The Cr_i–Al_Si complex in Si (charge +1, spin 2, about Cs symmetry, nucleus: Si with 4 Si at 2.33 to 2.42 Å and 1 Cr at 2.53 Å, 2.53 Å from the atom with the most spin, mean of 2 alike) was studied in r2SCAN on HSE06 geometries (remark: the isotropic part lacks core polarization), where its ²⁹Si a_iso equals 7.57 MHz and its A_dip(²⁹Si) (A∥ = A_iso + 2A_dip) equals 1.07 MHz.